- Mn<sub>3</sub>CuGa<sub>2</sub> (P-3m1, No. 164), (0001) slab: DFT-r2SCAN γ<sub>surf</sub> 1.37 J m-2
- ThVO4 (I41/amd): r²SCANh calculated energy gap 1.70 eV
- Sc2SnO5 (C2/c), no spin: r²SCAN+rVV10 mean atomic volume 12.1 A^3/atom
- NiMnF<sub>4</sub> (I4<sub>1</sub>md, No. 109): DFT-HSE06 HSE06-calculated average altermagnetic (AM) splitting of opposite-spin bands 0.053 eV